- Rh(111) with adsorbed CHCOH: r2SCAN+rVV10//rev-vdW-DF2 (remark: the same calculation in rev-vdW-DF2 missed its lab check on binding energies; the slab's lower magnetic state isn't used) harmonic free energy of adsorption at 10 Pa (200 °C) -2.44 eV, harmonic free energy of adsorption at 10 Pa (300 °C) -2.17 eV, harmonic free energy of adsorption at 10 Pa (400 °C) -1.89 eV
- Mo(111) with adsorbed MoI<sub>3</sub>: r2SCAN+rVV10//rev-vdW-DF2 (remark: the same calculation in rev-vdW-DF2 missed its lab check on binding energies) harmonic free energy of adsorption at 10 Pa (200 °C) -7.33 eV, harmonic free energy of adsorption at 10 Pa (300 °C) -7.03 eV, harmonic free energy of adsorption at 10 Pa (400 °C) -6.74 eV
- H2 adsorbed on Si-terminated hexagonal MoSi2(10-11): optB88-vdW//rev-vdW-DF2 (remark: the same calculation in rev-vdW-DF2 missed its lab check on binding energies) harmonic free energy of adsorption at 10 Pa (200 °C) 0.60 eV, harmonic free energy of adsorption at 10 Pa (300 °C) 0.73 eV, harmonic free energy of adsorption at 10 Pa (400 °C) 0.86 eV
- surface-bound HF on silicon-terminated C54-TiSi<sub>2</sub>(111): optB88-vdW//rev-vdW-DF2 (remark: the same calculation in rev-vdW-DF2 missed its lab check on binding energies) harmonic free energy of adsorption at 10 Pa (200 °C) 0.70 eV, harmonic free energy of adsorption at 10 Pa (300 °C) 0.88 eV, harmonic free energy of adsorption at 10 Pa (400 °C) 1.06 eV
- Co(tmeda)Cl2 adsorbed on Si-terminated CoSi2(111), tmeda: tetramethylethylenediamine: optB88-vdW//rev-vdW-DF2 (remark: the same calculation in rev-vdW-DF2 missed its lab check on binding energies; some starts fell apart, so it may be short-lived) harmonic free energy of adsorption at 10 Pa (200 °C) -0.62 eV, harmonic free energy of adsorption at 10 Pa (300 °C) -0.34 eV, harmonic free energy of adsorption at 10 Pa (400 °C) -0.07 eV
- Al(C<sub>2</sub>H<sub>5</sub>)<sub>2</sub>F/γ-TiAl(110) (Al-terminated): r2SCAN+rVV10//rev-vdW-DF2 (remark: the same calculation in rev-vdW-DF2 missed its lab check on binding energies; the slab's lower magnetic state isn't used) harmonic free energy of adsorption at 10 Pa (200 °C) -0.41 eV, harmonic free energy of adsorption at 10 Pa (300 °C) -0.12 eV, harmonic free energy of adsorption at 10 Pa (400 °C) 0.17 eV
- Ru(dmpd)2 adsorbed on Ru(10-11), dmpd: 2,4-dimethylpentadienyl: rev-vdW-DF2 (remark: this method missed its lab check on binding energies) harmonic free energy of adsorption at 10 Pa (200 °C) -0.05 eV, harmonic free energy of adsorption at 10 Pa (300 °C) 0.23 eV, harmonic free energy of adsorption at 10 Pa (400 °C) 0.50 eV
- Al/Co-terminated CoAl(110) with adsorbed CoCl<sub>2</sub>: rev-vdW-DF2 (remark: this method missed its lab check on binding energies) harmonic free energy of adsorption at 10 Pa (200 °C) -1.72 eV, harmonic free energy of adsorption at 10 Pa (300 °C) -1.45 eV, harmonic free energy of adsorption at 10 Pa (400 °C) -1.18 eV
- Ir(111) with adsorbed SiCl<sub>2</sub>: optB88-vdW//rev-vdW-DF2 (remark: the same calculation in rev-vdW-DF2 missed its lab check on binding energies) harmonic free energy of adsorption at 10 Pa (200 °C) -2.10 eV, harmonic free energy of adsorption at 10 Pa (300 °C) -1.83 eV, harmonic free energy of adsorption at 10 Pa (400 °C) -1.57 eV
- Al/Sc-terminated Al<sub>3</sub>Sc(111) with adsorbed AlH(CH<sub>3</sub>)I: rev-vdW-DF2 (remark: this method missed its lab check on binding energies; some starts fell apart, so it may be short-lived) harmonic free energy of adsorption at 10 Pa (200 °C) -0.59 eV, harmonic free energy of adsorption at 10 Pa (300 °C) -0.32 eV, harmonic free energy of adsorption at 10 Pa (400 °C) -0.06 eV
- AlHBr2 adsorbed on Al-terminated Al3Ti(110): optB88-vdW//rev-vdW-DF2 (remark: the same calculation in rev-vdW-DF2 missed its lab check on binding energies) harmonic free energy of adsorption at 10 Pa (200 °C) -0.74 eV, harmonic free energy of adsorption at 10 Pa (300 °C) -0.47 eV, harmonic free energy of adsorption at 10 Pa (400 °C) -0.21 eV
- AlI adsorbed on Al-terminated θ-CuAl2(001): optB88-vdW//rev-vdW-DF2 (remark: the same calculation in rev-vdW-DF2 missed its lab check on binding energies) harmonic free energy of adsorption at 10 Pa (200 °C) -0.65 eV, harmonic free energy of adsorption at 10 Pa (300 °C) -0.41 eV, harmonic free energy of adsorption at 10 Pa (400 °C) -0.17 eV